the gas-phase ligand exchange NiCl2 + Si(CH3)3(N(CH3)2) → Ni(N(CH3)2)Cl + SiCl(CH3)3
functional: ωB97X-D3(BJ)
r(Ni–Cl) of the reacting bond in the first reactant: 2.07 Å
Mayer bond order of the reacting Ni-Cl bond in the first reactant: 1.15
Hirshfeld atomic charge on nickel in reactant 1: 0.41 e
bond distance d(Si–N) (reactant 2, reacting bond): 1.74 Å
Mayer bond index for the Si-N bond that reacts in the second reactant: 1.07
Hirshfeld atomic charge q(Si) in the second reactant: 0.41 e